[HSE06] Cu2ZnSiS2Te2 (Fmm2, orthorhombic): formation energy = -0.4 eV/atom
[PBEsol] Mg2HgZnTe4 (Pmm2, orthorhombic) (remark: doubtful): mean electronic relative permittivity = 8.174, long-wavelength refractive index (mean over directions) = 2.859
[mBJ] Al2PAs (P-4m2, tetragonal), P = 2 GPa: calculated band gap = 2.0 eV
[r2SCAN] yttrium indate (Pnma, orthorhombic), +0.8% isotropic strain within the (010) plane: longest distance from In to its first shell of neighbours = 2.196 Å, strain normal to the (010) plane = -1.091 %
[PBEsol] Cd4MgSeTe4 (I-4m2, tetragonal): calculated band gap = 0.8 eV
[rigid-ion Morse (force field)] MgZn2O3 (I4/mmm, tetragonal), P = 3 GPa: volume = 9 Å³/atom
[r2SCAN] Zn7S3SeTe3 (R3m, rhombohedral): mean electron effective mass = 0.16 m_e
[r2SCAN] MgPd5 (Cmmm, orthorhombic), under biaxial strain of +2.4% in the (001) plane, other dimensions fixed (remark: without LO-TO splitting): highest zone-center phonon frequency = 234 cm-1